First-principles data

[DFT-r2SCAN] WFeB2 [Pnma]: crystallographic density Dx = 11.74 g/cc, ΔE vs. competing phases = 88 meV/atom, cohesive energy per atom = 6.50 eV atom⁻¹, N(EF) = 0.38 per eV per atom
[DFT-r2SCAN] zirconium manganese arsenide ZrMnAs [No. 62]: site magnetic moment (max.) = 3.19 μ_B, magnetization = 0.00 T, unsigned degree of spin polarisation at EF = 0.0 %, energy by which FM order is favored over the best competing order = -28 meV per magnetic atom
[DFT-r2SCAN] SrCu2Cd(CN)4 [No. 6]: crystallographic density Dx = 3.38 g/cc, cohesive energy per atom = 5.04 eV atom⁻¹, N(EF) = 0.134 per eV per atom
[DFT-r2SCAN] chromium beryllium silicide Cr2Be3Si [No. 194], non-spin-polarized: E_f = -0.2 eV atom⁻¹
[DFT-PBE] lanthanum silicide La5Si3 [No. 140]: calculated band-gap energy = 0.0 eV; vs lab value: band gap 0 eV (a metal, no gap)
[DFT-r2SCAN] Fr2TaOF5 [No. 8]: electronic dielectric permittivity εel (r2SCAN meta-GGA) = 2.51
[r2SCAN+U] Mn2(CO3)(SeO3) [No. 146]: site magnetic moment (max.) = 4.32 μ_B, magnetization = 0.00 T, energy by which FM order is favored over the best competing order = -16 meV per magnetic atom
[DFT-HSE06] thallium(I) metaphosphate (TlPO3) [No. 163]: calculated band-gap energy = 3.2 eV